The Cd_Si defect in alpha-quartz silicon(IV) oxide [P3_221, #154] (in its lowest form at each charge) was studied in HSE06 (remark: a doubtful state; depends on the cell's size; it may have changed its form; not checked against measurements), where its change in defect formation energy at +2% biaxial strain in the (001) plane for charge state 0 equals 238 meV.
Within PBEsol, N on Si's site in B20 CoSi [P213] (remark: it may have changed its form; not checked against measurements) is found to have a change in defect formation energy at +2% biaxial strain in the (001) plane of -88 meV.
Cr on La's site in hexagonal La2O3 [P-3m1] (in its lowest form at each charge) was studied in HSE06 (remark: the supercell may bias an open shell's anisotropy; a charge isn't stable at this strain; not checked against measurements), where its change in defect formation energy at +2% biaxial strain in the (001) plane for charge state 0 equals 249 meV.
C on O's site in HfZrO4 [Pc] (an ordered alloy, in its lowest form at each charge) was studied in HSE06 (remark: a charge isn't stable at this strain; not checked against measurements), where its formation energy at +2% (001) biaxial strain relative to the unstrained crystal, charge state +2, Fermi level at the valence band maximum equals -146 meV.